DFT results

formula	symmetry	method	result
ScRuPdZn	Pmmm	r2SCAN meta-GGA	⟨q_Bader⟩(Sc) 1.55 e; ⟨q_Bader⟩(Ru) -0.87 e; ⟨q_Bader⟩(Pd) -0.86 e; ⟨q_Bader⟩(Zn) 0.18 e
Ti3Ni2Pd2Sb4	Pm	HSE06 hybrid DFT	calculated electronic band gap 0.00 eV